crystal, symmetry, case, functional, remark, result
perovskite BaZrO3 with 1 Bi for Ba and 1 K for Ba in 8 formula units, -, "lowest arrangement found, stress-free, space group Pm, pseudocubic axes a ≤ b ≤ c", PBEsol on r2SCAN+rVV10 geometries, this method missed its lab check, optical relative permittivity parallel to a 5.03; high-frequency dielectric constant along b 4.94; high-frequency relative permittivity parallel to the c axis 4.95
Q³ α-cristobalite SiO2(101) surface (4.9 SiOH nm⁻²), -, "band of the Si-O stretch of OH bonded to Si (mixed with the motion of the slab's own bonds; bend of OH bonded to Si; 7 modes per cell) at the reacting site after the step Sn-O-H* + HfCl4 → Sn-O-HfCl3* + HCl (earlier: SnCl4 binds at O-H and loses Cl as HCl, then H2O replaces the grafted group's Cl with OH, releasing HCl (three times)), 1.6 nm² per periodic cell", r2SCAN+rVV10, such values missed their lab check in r2SCAN+rVV10; the product may have lower forms, intensity-weighted band centre (harmonic) 955 cm^-1; ω_harm (D in place of H) 934 cm^-1
amorphous Si3N4 with 4.3 NH2 and 4.3 NH per nm², -, "C atom (in a molecule with no bond to the surface; bonded to 3 H and N; one of 4 alike) of intact adsorbed SiMe2(NMe2)2, coverage 0.86 per nm²", r2SCAN ΔSCF on r2SCAN+rVV10 geometries, "its lab check passed, but had no case like this; one small patch, and a learned potential made the glass; the surface is metastable, as it has a lower form", BE(C 1s) relative to E_vac of the surface prior to adsorption (single-line experimental calibration) 290.03 eV
"amorphous mixed oxide of indium, gallium and zinc in the atomic proportions 3:1:2", -, "Ga atom (bonded to 4 O; 2.35 Å from the defect) at two interstitial H from a split H2 (charge 0; as one H on metal and a hydroxyl; the metals nearest to either H are Zn at 1.6 Å, Zn at 1.9 Å, Ga at 2.3 Å, Zn at 2.5 Å and In at 2.7 Å)", HSE06 on r2SCAN geometries, such values missed their lab check; a learned potential made the glass; includes a lasting rearrangement of the glass, C_Q(⁷¹Ga) -23.6 MHz
amorphous In-Ga-Zn oxide (In:Ga:Zn = 2:1:2), -, "Zn atom (with a share of the trapped electrons; neighbours O at 1.97, 2.03 and 2.11 Å; nearest metal In at 2.71 Å; 2.46 Å from the defect) at an O vacancy holding one H (charge -1; as H on metal; the missing O was bonded to 1 Ga and 3 Zn; nearest metals Zn at 1.7 Å, Ga at 2.1 Å, Zn at 2.5 Å, Zn at 2.8 Å and In at 2.8 Å)", LAK ΔSCF on r2SCAN geometries, "not checked against measurements; a learned potential made the glass; it may ionize in a larger cell; metals trap two of the electrons, and in HSE06 such forms are almost never as stable as charge +1; without the cell's charged background, about 0.2 eV higher per unit of positive charge", Zn 2p core-level binding energy shift relative to the Zn average in the defect-free film 0.17 eV
HfSiO4, I41/amd, "B on Si's site next to Ti on Hf's site, charge 0, spin 1/2, about Cs symmetry, nucleus: O with 1 Si at 1.62 Å, 1 Hf at 2.09 Å and 1 Ti at 2.26 Å, 2.67 Å from the atom with the most spin, mean of 2 alike", HSE06, "a lower, rearranged state exists", Fermi contact hyperfine coupling a_iso of ¹⁷O -3.86 MHz; A_dip(¹⁷O) (A∥ = A_iso + 2A_dip) -3.03 MHz; ¹⁷O quadrupole coupling constant 3.16 MHz; EFG asymmetry (V_xx − V_yy)/V_zz 0.61; net spin within the atom's Voronoi cell 0.015 electrons; spin-up minus spin-down s occupation in the atom's PAW sphere 0.001 electrons
encounter complex for gas-phase conversion of NbH2Cl3 and AlH3 into NbH3Cl2 and AlH2Cl by ligand exchange, -, singlet state, ωB97M-V//ωB97X-D3(BJ), not checked against measurements, enthalpy relative to the separated reactants at 298 K -127.7 kJ/mol
am-InGaZnO4, -, "O vacancy with one H 2.7 Å away (charge 0; as H on metal; the missing O was bonded to 1 In, 1 Ga and 1 Zn; the metals nearest to the vacant site are In at 2.0 Å, Zn at 2.1 Å, Zn at 2.3 Å, Zn at 3.1 Å and In at 3.2 Å)", HSE06 on r2SCAN geometries, not checked against measurements; a learned potential made the glass; the structure isn't a minimum in HSE06; it may ionize in a larger cell; this form is never the stable one in HSE06, "standard deviation of the full EPR spectrum due to In, Ga and H hyperfine splittings 544.1 mT; standard deviation of the complete electron paramagnetic resonance line shape from hyperfine coupling to all indium, gallium and hydrogen nuclei but the single largest contributor 34.0 mT; spin participation ratio (as a fraction of a cell of about 170 atoms) 0.035"
a-In-Al-Zn-O (In:Al:Zn = 3:1:2) containing an H_i defect, -, model 2 (154 atoms/cell), HISS, a learned potential made the glass; not checked against measurements, "energy below the CB edge at which the formation energies of the most stable +1 site and the most stable -1 site cross (hydride only for charge -1) -0.58 eV; CTL (+1/-1) depth from the CBM, most stable site at each charge -0.29 eV"
VC, Fm-3m, "interstitial O, most stable site, O takes a site of C and pushes that atom out, O next to 6 V and 1 C, host C displaced off the lattice sites, O taken from O2 gas", PBEsol on rescaled r2SCAN geometries, "not checked against measurements; run without spin, though r2SCAN would give the crystal moments", heat of solution without zero-point correction 0.22 eV; solution energy including r2SCAN zero-point energy 0.24 eV
the gas-phase dissociative ionization e⁻ + Hf(MeCp)(NMe2)3 → Hf(MeCp)(NMe2)2 + NMe2⁺ (rearranged) + 2 e⁻, -, -, PBE0-D3(BJ)//ωB97X-D3(BJ), not checked against measurements, thermodynamic threshold energy at 0 K 9.62 eV
monoclinic HfO2, P21/c, "Ba on Hf's site next to S on O's site, charge 0, on the O site with 3 Hf at 2.04 to 2.14 Å", r²SCAN, -, q_Bader(O) for one atom 3.1 Å from the defect center -1.32 e; average net Bader charge of 2 oxygen atoms at a distance of 3.2 Å from the defect centre -1.33 e; q_Bader(Hf) for one atom 3.2 Å from the defect center 2.62 e; q_Bader(O) for one atom 3.4 Å from the defect center -1.34 e; q_Bader(O) for one atom 3.5 Å from the defect center -1.34 e; q_Bader(O) for one atom 3.7 Å from the defect center -1.33 e
first transition state in the aqueous cleavage of the Si-O bond of Si(OH)3-OH by OH⁻, -, "1 further explicit water, etchant at 1 mol/L, associative path; at this point: Si-O forms and H transfer", ωB97M-V/SMD//B3LYP-D4, -, Si(central)–O(leaving) Wiberg index 0.71; IAO net charge q(Si) of the central atom 1.90 e; IAO charge q(O) of the leaving atom -0.94 e; WBI of the forming Si–O bond 0.23
Ti diffusion along the coincidence interface of Ru(0001) with N-terminated TiN(111), -, "matched at 16:13 surface cells, rotated by 13.9°, TiN strained by 0.3% and 0.3%", r²SCAN, this method missed its lab check; an idealized interface, "vacancy-mediated migration barrier of substitutional Ti on Ru sites along [2-1-10], as an Ti–vacancy pair 2.64 eV; vacancy-mediated migration barrier of substitutional Ti on Ru sites along [01-10], as an Ti–vacancy pair 2.64 eV"
Ni-site Sn at the coincidence interface of NiAl(110) on O-terminated α-quartz SiO2(0001), -, "Ni-site substitutional solute 1.6 Å off the interface plane, 1 solute per 1.74 nm², 15:8 surface-cell ratio, 30° in-plane rotation, SiO2 under 2.9% and 0.8% strain", r²SCAN, "not checked against measurements; an idealized interface, with no sites tried inside the SiO2; the partner has distorted", segregation energy relative to a substitutional site in bulk NiAl (negative = favorable segregation) -4.43 eV
h-BN, P63/mmc, "B on N's site next to O on N's site, at the measured lattice, charge +1, atom: N with 3 B at 1.41 to 1.47 Å, 2.5 Å from the defect", r2SCAN ΔSCF, such values missed their lab check, "E_B(N 1s) − E_B(N 1s, perfect crystal) 1.35 eV; initial-state contribution to the N 1s core-level shift relative to the perfect crystal 1.34 eV; final-state contribution to the N 1s core-level shift relative to the perfect crystal 0.01 eV"